DFT results

GaN (gallium nitride), Ge_Ga-Cd_Ga complex, charge 0, atom: Ge with 4 N at 1.83 to 1.90 Å, part of the defect by r²SCAN ΔSCF (remark: such values missed their lab check) → Ge 2p core-level binding energy shift relative to substitutional Ge on the Ga site in charge state +1 -0.52 eV, initial-state Ge 2p binding-energy shift with respect to the Ge_Ga defect with charge +1 -0.53 eV, core-hole screening contribution to the Ge 2p binding-energy shift with respect to substitutional Ge_Ga with charge +1 0.01 eV
alpha-quartz GeO2 (space group P3121), vacancy of O next to a vacancy of O, charge 0, atom: Ge with 3 O at 1.77 Å and 1 Ge at 2.49 Å, 1.5 Å from the defect by r²SCAN ΔSCF (remark: such values missed their lab check) → Ge 2p XPS chemical shift relative to the defect-free host -0.30 eV, initial-state component of the germanium 2p XPS chemical shift, referenced to the defect-free host 0.15 eV, core-hole screening component of the germanium 2p XPS chemical shift vs. the defect-free crystal -0.45 eV